DFT results

4H-SiC (space group P6₃mc), Alᵢ, 4H polytype, +3 charge state, free-carrier scattering neglected, directionally averaged by HSE06 (partly with r²SCAN force constants) + T-matrix and Boltzmann transport (remark: the same calculation in r2SCAN missed its lab check on dopants that give free carriers; the defect's scattering is probably a little low) -> κL at 300 K with 1 × 10¹⁷ defects/cm³ 471 W/m-K, lattice thermal conductivity at 300 K for a defect concentration of 1 × 10¹⁸ cm⁻³ 465 W/m-K, lattice thermal conductivity κl (300 K, 1e19 defects/cm³) 419 W/m-K, lattice thermal conductivity at 300 K for a defect concentration of 1 × 10²⁰ cm⁻³ 281 W/m-K, κph (T = 300 K, n_def = 1 × 10²¹ cm⁻³) 133 W/m-K